Computed values

DFT (r2SCAN) predicts that trigonal CdCu2Tl3F9 (No. 164) has a formation enthalpy of -2.00 eV/atom.

DFT (r2SCAN) predicts that orthorhombic AlMg4Sr (No. 51) has a formation enthalpy of -0.07 eV/atom.

DFT (r2SCAN) predicts that Hf2TaCo (P4/mmm) has a formation enthalpy of -0.13 eV/atom.

r²SCAN+U+rVV10 predicts that monoclinic MoKBr6 (No. 15) has a formation enthalpy of -0.86 eV/atom.

r²SCAN+U predicts that triclinic LaTi4P6O24 (No. 1) has a formation enthalpy of -2.93 eV/atom.

DFT (r2SCAN) predicts that monoclinic Sn4In2Ba3 (No. 12) has a formation enthalpy of -0.68 eV/atom.

DFT (r2SCAN) predicts that tetragonal Rh2TaY (No. 123) has a formation enthalpy of -0.63 eV/atom.

DFT (r2SCAN) predicts that monoclinic Ga2CuBa3 (No. 15) has a formation enthalpy of -0.32 eV/atom.

r²SCAN+U predicts that Ni2ZrSnO6 (R3) has a formation enthalpy of -2.19 eV/atom.

DFT (r2SCAN) predicts that ZrTa2Tc3 (P4/mmm) has a formation enthalpy of -0.53 eV/atom.

DFT (r2SCAN) predicts that Ca8Pd3Au2 (Cmmm) has a formation enthalpy of -0.60 eV/atom.

r²SCAN+U gives tetragonal Cu2YTlF8 (No. 97) a formation enthalpy of -2.74 eV/atom.

r²SCAN+rVV10 gives monoclinic Ga2Pb5Cl12 (No. 12) a formation enthalpy of -1.24 eV/atom.

r²SCAN+U gives triclinic Np3KO9 (No. 1) a formation enthalpy of -2.88 eV/atom.

DFT (r2SCAN) gives tetragonal Pu2PdN2 (No. 139) a formation enthalpy of -1.27 eV/atom.

r²SCAN+rVV10 predicts that monoclinic IrRhSr6 (No. 12) has a formation enthalpy of -0.12 eV/atom.

DFT (r2SCAN) predicts that ZrCo2Sn2 (Pmmn) has a formation enthalpy of -0.23 eV/atom.

r²SCAN+U predicts that rhombohedral FeLi6O6 (No. 148) has a formation enthalpy of -1.77 eV/atom.

DFT (r2SCAN) gives trigonal VTi3Ge2C2 (No. 156) a formation enthalpy of -0.80 eV/atom.

r²SCAN+rVV10 gives trigonal SnScRbI6 (No. 149) a formation enthalpy of -1.17 eV/atom.

r²SCAN+rVV10 gives Ba3SnAs3 (Pnma) a formation enthalpy of -1.16 eV/atom.

r²SCAN+rVV10 gives monoclinic CsGeClF2 (No. 11) a formation enthalpy of -2.31 eV/atom.

r²SCAN+rVV10 gives monoclinic TcAg2Cl4F2 (No. 12) a formation enthalpy of -1.19 eV/atom.

r²SCAN+U predicts that LiMn2(PO4)3 (P-1) has a formation enthalpy of -2.26 eV/atom.